DFT results

- MgZn2Te3 (P21): DD-r2SCANH calculated largest Eg near the Fermi energy 2.917 eV, calculated energy separation between the highest filled and lowest empty states 2.917 eV
- Fe4Co4PtNi (Amm2): DFT (PBEsol) bulk modulus K 204 GPa
- SrMgAu2Ge2 (C2/m): vdW-DF2 (remark: doubtful) DOS within ~0.4 eV of EF 0.386 states/eV per atom
- SrGe2P2 (R-3m), two-dimensional crystal, 2 layers: HISS (remark: doubtful: this k-mesh is coarse for a metal) electron affinity χ 3.72 eV
- Ti2NbRu6Al3 (P-3m1): r2SCAN+SOC V/N 14.1 Å^3/atom
- Ba2SrS3(010) (Immm), 9.3 Å film: DFT-LDA ionisation energy 4.53 eV
- Cu2HgSnSeS3 (Cm): BEEF-vdW (remark: doubtful: it includes the strain energy of another functional's geometry) Cu2HgSnSe4–Cu2HgSnS4 mixing energy (I-42m endmembers as reference) 2.594 meV per atom
- La2FeSnO6 (R-3), neutral tin vacancy, 40-atom cell, from the pure elements: DFT (PBEsol) (remark: not the ground state) formation energy E_f 0.26 eV